Calculated properties

Crystal  Case  Functional  Remark  Infrared intensity lost (per cell, as that of one line of the same height) [km/mol]
H-terminated Si(110) (apart from the reaction site)  loss peak (mostly the Si-H stretch of SiH bonded to three Si) in the infrared difference spectrum (after less before, reacting groups only, field normal to the surface, 20 cm-1 line width) of the step SbH3(g) → SbH2* + H* (at two bonded surface atoms (bare Si and bare Si)), cell covering 1.3 square nanometres  r²SCAN+rVV10  not checked against measurements; this method's intensities are noisy on Si and Ge, and weak ones by twofold or more; the product may have lower forms  4.2
a-SiO2 with 4.1 surface OH sites per nm²  loss peak (mostly the O-H stretch of hydrogen-bonded OH bonded to Si) in the infrared difference spectrum (after less before, reacting groups only, field normal to the surface, 20 cm-1 line width) of the step O-H* + (O)2HfCl2* → (O)3HfCl* + HCl (earlier: HfCl4 binds at O-H and loses Cl as HCl, then the grafted group loses Cl as HCl to another O-H), cell covering 1.5 square nanometres  r²SCAN+rVV10  not checked against measurements; one small patch, and a learned potential made the glass; the product may have lower forms  160